MnFe2Al3 (P4/mmm) / PBEsol+DMFT / largest lasting moment of a d shell in the paramagnet 2.121 μB / largest instantaneous moment of a d shell 2.652 μB
LiLa2FeO6 (R-3) / PBEsol+DMFT (remark: not the ground state) / largest lasting moment of a d shell in the paramagnet 2.842 μB / largest instantaneous moment of a d shell 3.110 μB
V2AlF9 (P-3m1) / PBEsol+DMFT / largest lasting moment of a d shell in the paramagnet 1.965 μB / largest instantaneous moment of a d shell 2.081 μB
L12 Fe3Ga, Li_Fe defect, substitution level 1/24 / PBEsol+DMFT / largest lasting moment of a d shell in the paramagnet 1.706 μB / largest instantaneous moment of a d shell 2.280 μB
Mn2ZnC(11-20) surface (R3m), slab thickness = 4.2 Å / PBEsol+DMFT / largest lasting moment of a d shell in the paramagnet 2.890 μB / largest instantaneous moment of a d shell 3.183 μB
Ruddlesden–Popper K2NiF4 / PBEsol+DMFT (remark: not the ground state) / largest lasting moment of a d shell in the paramagnet 1.931 μB / largest instantaneous moment of a d shell 1.948 μB
Mn3FeNi2(110) surface (P4/mmm), slab thickness = 4.0 Å / PBEsol+DMFT / largest lasting moment of a d shell in the paramagnet 3.771 μB / largest instantaneous moment of a d shell 3.877 μB
NbPtGe (P-6m2) / PBEsol+DMFT / largest lasting moment of a d shell in the paramagnet 0.158 μB / largest instantaneous moment of a d shell 1.747 μB / mass enhancement of the quasiparticles 1.107
Co25Pb2 (I4/mmm), pair in the middle configuration / PBEsol+DMFT / largest lasting moment of a d shell in the paramagnet 1.088 μB / largest instantaneous moment of a d shell 1.732 μB
AlGaTiO5 (Cmc21) / PBEsol+DMFT / largest lasting moment of a d shell in the paramagnet 0.030 μB / largest instantaneous moment of a d shell 1.164 μB
CoO2 (R-3m), sheet, 2 layers / PBEsol+DMFT / largest lasting moment of a d shell in the paramagnet 0.659 μB / largest instantaneous moment of a d shell 1.557 μB / mass enhancement of the quasiparticles 1.888
TiCoNi2Al2(010) surface (Cmmm), slab thickness = 12.4 Å / PBEsol+DMFT / largest lasting moment of a d shell in the paramagnet 0.130 μB / largest instantaneous moment of a d shell 1.598 μB / mass enhancement of the quasiparticles 1.257
VAl4O7 (Cmcm) / PBEsol+DMFT / largest lasting moment of a d shell in the paramagnet 2.955 μB / largest instantaneous moment of a d shell 3.011 μB
D03 Fe3Ge / PBEsol+DMFT / largest lasting moment of a d shell in the paramagnet 2.353 μB / largest instantaneous moment of a d shell 2.609 μB
Ni2InZn (I4/mmm) / PBEsol+DMFT / largest lasting moment of a d shell in the paramagnet 0.068 μB / largest instantaneous moment of a d shell 0.926 μB / mass enhancement of the quasiparticles 1.308
SrMnSi(100) surface (P4/nmm), slab thickness = 3.9 Å / PBEsol+DMFT / largest lasting moment of a d shell in the paramagnet 2.752 μB / largest instantaneous moment of a d shell 3.095 μB